Crystal, Space group, Functional, Remark, Result
CrMnO24P6Ti3, #1, r2SCAN+U, -, closest P–O contact distance 1.51 Å; closest Cr–O contact distance 1.84 Å; closest Ti–O contact distance 1.86 Å; closest Mn–O contact distance 2.20 Å
GeS4SmTl, #11, HSE, 4f levels left out, calculated E_g (direct) 2.97 eV; calculated E_gap with SO coupling 2.83 eV; calculated minimum direct band gap with spin-orbit coupling 2.91 eV
LaCuMg2Se4, Cmcm, r²SCAN, -, VBM-referenced center of mass of the occupied Se 4p partial DOS -2.79 eV
Cu5LaMg7, #44, r²SCAN, -, mean Bader basin volume V_Bader of La 25.7 Å^3; mean Bader basin volume V_Bader of Mg 9.0 Å^3; mean Bader basin volume V_Bader of Cu 29.2 Å^3